Computed values

Calculations on Y4GeN3 (P63/mmc) with r²SCAN yield a bulk modulus K of 133 GPa. With r²SCAN, we obtain for V2Mn3Al (P-3m1) a bulk modulus K of 97 GPa. Calculations on CaNi₂Si (P6₃/mmc, No. 194) with r²SCAN yield a phonon-limited resistivity at 300 K along the most conductive direction (r2SCAN, with any spin-orbit correction) of 8.40 micro-ohm cm. Calculations on a Hf₂Zn(1 0 7) slab (I4/mmm, No. 139) with r²SCAN+rVV10 yield a surface energy γ of 2.19 J/m^2. With r²SCAN, we obtain for the (201) surface of Ta3NbC4 (Cmmm) an electron work function of 3.57 eV. Experimentally, Mg2NF (I41/amd) has a density of 3.07 g/cm³ (tetragonal, X-ray density, powder X-ray diffraction). With r²SCAN, we obtain for Mg₂NF (I4₁/amd, No. 141) a density of 3.10 g/cm^3, an energy above the lowest-energy combination of other phases of 4 meV atom⁻¹ and a cohesive energy (E_coh) of 4.29 eV per atom. Calculations on CuCd2GaTe4 (I-4) with r²SCAN+rVV10 yield a density of 5.91 g/cm^3, an energy above the lowest-energy combination of other phases of 12 meV atom⁻¹ and a cohesive energy (E_coh) of 2.89 eV per atom. With r²SCAN, we obtain for Sc4V2O9 (P-3c1) a bulk modulus K of 196 GPa.